Simulation summary

crystal, space group, case, theory, remark, result
MnAu2In, Pmmm, -, PBEsol, -, heat of formation -0.04 eV/atom
V3NbAl2N2, P3m1, -3% biaxial strain in the (11-20) plane, PBEsol, -, D(E) averaged from about 0.2 eV below to about 0.2 eV above E_F 0.593 states/eV per atom; strain energy 28.91 meV per atom; average in-plane stress (tensile positive) -13.07 GPa
HfW3Se5Te3, P3m1, -, PBEsol, doubtful: it includes the strain energy of another functional's geometry, heat of formation -0.28 eV/atom
Mg3Y3RhAgZn, P-6, -, MN12-SX, -, theoretical band gap E_g 0.00 eV